crystal & space group & system & method & remark & result \\
\hline
diffusion of the pair of substitutional Zn and a vacancy on Si sites along the (211) twin boundary in C11b MoSi2 & - & - & PBEsol & not checked against measurements & activation energy for migration along [1$\bar{2}$0] 1.66 eV; activation energy for migration along [21$\bar{5}$] 1.66 eV; lowest activation energy for migration along the boundary minus that in the bulk 1.06 eV \\
IrSi & Pnma, #62 & palladium diffusion via vacancies, replacing iridium, paired with an iridium vacancy, b the shortest and c the longest axis & PBEsol on r2SCAN geometries & not checked against measurements; an upper bound; activation energies built on it missed their lab check & E$_{m}$ along [010] 3.08 eV; in-plane (100) migration barrier, upper bound 3.37 eV; E$_{m}$ (3D), upper bound 3.36 eV; energy of the highest solute–vacancy exchange transition state above the lowest-energy solute–vacancy pair 3.08 eV \\
AlRu & Pm$\bar{3}$m, #221 & niobium diffusion via vacancies, initial configuration Nb on Ru site plus V(Ru), ground-state pair has Nb shifted to the Al site & RPBE on r2SCAN geometries & not checked against measurements; an upper bound; activation energies built on it missed their lab check & barrier to long-range 3D migration 2.58 eV; energy of the highest solute–vacancy exchange transition state above the lowest-energy solute–vacancy pair 1.76 eV \\
AlNi & Pm$\bar{3}$m, #221 & potassium diffusion via vacancies, replacing aluminum, with an aluminum-site vacancy as its partner & RPBE on r2SCAN geometries & not checked against measurements; activation energies built on it missed their lab check & barrier to long-range 3D migration 2.27 eV; energy of the highest solute–vacancy exchange transition state above the lowest-energy solute–vacancy pair 2.27 eV \\
HfN & Fm-3m & Cd migration by the interstitial mechanism & r2SCAN & not checked against measurements & barrier to long-range 3D migration 2.73 eV; highest saddle-point energy along the Cd diffusion path relative to bulk Cd 15.10 eV; true interstitial energy above the ground-state configuration on a host lattice site 2.06 eV; E$_{m}$ for the direct interstitial mechanism, solute never residing on a host site 0.68 eV \\
diffusion of the pair of substitutional P and a vacancy on Al sites along the (211) twin boundary in θ-CuAl2 & - & - & PBEsol & not checked against measurements; a lower path may exist & activation energy for migration along [01$\bar{1}$] 1.09 eV; activation energy for in-plane migration normal to [01$\bar{1}$] 1.09 eV; lowest activation energy for migration along the boundary minus that in the bulk 0.26 eV; migration barrier in the easiest direction minus the bulk's, plus the segregation energy -0.41 eV \\
diffusion of the pair of substitutional Al and a vacancy on Si sites in bulk MnP-type NiSi & - & - & r2SCAN & not checked against measurements & diffusion barrier 1.44 eV \\
fcc Ni & - & diffusion of interstitial helium, path: the lowest for long-range travel & PBEsol & - & activation energy for migration 0.12 eV \\
CNb & Fm$\bar{3}$m, #225 & antimony diffusion via vacancies, replacing carbon, with a carbon-site vacancy as its partner & r2SCAN & not checked against measurements; activation energies built on it missed their lab check & barrier to long-range 3D migration 3.19 eV; energy of the highest solute–vacancy exchange transition state above the lowest-energy solute–vacancy pair 2.87 eV \\
NV$_{2}$ & P$\bar{3}$1m, #162 & rhenium diffusion via vacancies, occupying the V lattice site, associated with a missing V atom & RPBE on r2SCAN geometries & not checked against measurements; activation energies built on it missed their lab check & activation energy for migration within the (001) plane 3.28 eV; E$_{m}$ (3D), upper bound 3.34 eV; energy of the highest solute–vacancy exchange transition state above the lowest-energy solute–vacancy pair 3.28 eV \\
NbSi2 & P6222 & Sb migration by the vacancy mechanism, on Si's site, paired with a vacancy of Si & optB86b-vdW on r2SCAN geometries & not checked against measurements; activation energies built on it missed their lab check & barrier to long-range 3D migration 1.10 eV; energy of the highest solute–vacancy exchange transition state above the lowest-energy solute–vacancy pair 0.80 eV \\
diffusion of the Al self-interstitial along the coincidence interface of NiAl(110) with N-terminated wurtzite AlN(000-1) & - & matched at 8:11 surface cells, rotated by 12.4°, AlN strained by 3.7% and -2.7% & PBEsol & the same calculation in r2SCAN missed its lab check; an idealized interface; the defect's lowest form includes an antisite, and might come apart; may depend on the cell's width & activation energy for migration along [1$\bar{1}$0] 1.74 eV \\